DFT results

Compound, Space group, System, Method, Remark, Result
TaPt2Si3, Pmc21, -, MACE-MPA-0 (machine-learned potential), without LO-TO splitting, maximum zone-center phonon frequency (no LO-TO splitting) 354 cm⁻¹
LaRhGe, I41md, "(110) surface, 6.1 Å film", HISS+SOC, -, E_vac − EF 2.47 eV
ordered W0.5Mo0.5S0.5Te1.5, Pm, -, rev-vdW-DF2, -, volume per atom 23.9 A^3/atom
InGaSe3, C2/m, "Hg_Ga, 1 in every 6 substituted", r2SCAN+D3(BJ), "doubtful: the moment doesn't fit the electron count, so bands are partly filled on this k-mesh", net spin magnetic moment per cell 0.561 Bohr magnetons; maximum site-projected spin moment 0.114 Bohr magnetons
Mg2IrInO6, R3, "V_Mg⁰ (site 2 of 2), supercell size: 40 atoms", vdW-DF-cx, "not the ground state; doubtful: the moment doesn't fit the electron count, so bands are partly filled on this k-mesh", net spin magnetic moment per cell 6.752 Bohr magnetons; maximum site-projected spin moment 1.122 Bohr magnetons
ordered Ta0.8Nb0.2C, -, "(001) film, ~9 Å thick", BEEF-vdW, -, E_vac − EF 3.71 eV
Co5Pd, P-3m1, -, optPBE-vdW, -, "near-Fermi-level density of states (DOS, window half-width ≈ 0.2 eV) 1.151 states/eV per atom; spin polarization ratio near the Fermi energy -72.55 %; maximum site-projected spin moment 1.735 Bohr magnetons"
CaMgTi2O6, Pmn21, -, PBEsol, -, computed bandgap 2.55 eV
ordered Hf1.5Zr0.5CN, C2/m, -, r2SCAN+SOC, -, computed bandgap 0.00 eV
VMo2, I4/mmm, "C_i⁰, 27-site supercell, μ_Mo at the Mo-rich limit", LDA, doubtful: it includes the strain energy of another functional's geometry, formation energy E_f -0.09 eV
Sb8Se3, C2/m, "Br_Se (3-fold site), 1 in every 9 substituted", r2SCAN+D3(BJ), -, ΔE_sub -0.01 eV
Sr2PbSnO6, P21/c, "(010) surface, 11.8 Å film", r2SCAN, -, surface formation energy 1.19 J/m^2
thortveitite-type calcium pyroarsenate, -, -, PBEsol+D3(BJ), -, computed maximum gap around the Fermi energy 3.781 eV; computed HOMO-LUMO gap 3.781 eV
LaAuS2, Pbcm, "Y_La, 1 in every 8 substituted", r2SCAN, -, length of lattice vector a 6.319 Å; unit-cell edge length b 7.341 Å; length of lattice vector c 7.853 Å; average nearest-neighbor distance at the 11-coordinate dopant site 3.145 Å; volumetric strain based on volume per atom -1.225 %
Ti2Si, P31m, "neutral Si vacancy (site 2 of 2), 27-atom cell", r2SCAN, -, "near-Fermi-level density of states (DOS, window half-width ≈ 0.4 eV) 0.752 states/eV per atom"
RhPt2Bi4 (001), C2/m, 12.1 Å thick film, r2SCAN, -, computed bandgap 0.00 eV
Eu2CoS2Te2O14, P-1, "Se_O (site 7 of 7), 1 in every 28 substituted", HSE06, doubtful, computed maximum gap around the Fermi energy 1.588 eV
cobalt distannide (CoSn2), I4/mcm, -, HISS, -, "near-Fermi-level density of states (DOS, window half-width ≈ 0.4 eV) 0.282 states/eV per atom"
MgRuIn2, Cmcm, "Ag_Ru, 1 in every 6 substituted", r2SCAN+rVV10, -, "near-Fermi-level density of states (DOS, window half-width ≈ 0.4 eV) 0.433 states/eV per atom"
K2TeBr4, I4/mmm, -, PBEsol, -, volume per atom 35.1 A^3/atom
CaNi3Al2, P6/mmm, "neutral Ni vacancy, 36-atom cell, from the pure elements", LDA, doubtful: it includes the strain energy of another functional's geometry, formation energy E_f 1.63 eV
Sn2Ge3C, P3m1, "B_C, 1 in every 4 substituted", r2SCAN, -, length of lattice vector a 3.950 Å; length of lattice vector c 9.989 Å; mean dopant–nearest-neighbour distance 2.060 Å; volumetric strain based on volume per atom 0.095 %
Heusler LiNi2Ge, Fm-3m, "Co_Ni, 1 in every 16 substituted", r2SCAN, -, ΔE_sub 0.53 eV
linzhiite (iron disilicide), -, "Ir_Si, 1 in every 16 substituted", rev-vdW-DF2, doubtful: it includes the strain energy of another functional's geometry, ΔE_sub 0.53 eV